{"formula": "LiTaSiO5", "sg": "C2/c", "xc": "hybrid DFT (HSE06)", "theoretical band gap [eV]": 5.5}
{"formula": "Rb2Hg2IrO6", "sg": "#2", "xc": "hybrid DFT (HSE06)", "theoretical band gap [eV]": 1.9}
{"formula": "CdS", "sg": "#160", "xc": "r2SCAN+rVV10", "theoretical band gap [eV]": 1.6, "experiment": "CdS (P63mc): band gap 2.4 eV (295 K)"}
{"formula": "MnNbOF5·4H2O", "sg": "P21", "xc": "hybrid DFT (HSE06)", "theoretical band gap [eV]": 3.6}